DFT results

| compound | space group | functional | heat of formation [eV per atom] |
|---|---|---|---|
| Mg2TeSe | Cm, no. 8 | r2SCAN+rVV10 | -1.23 |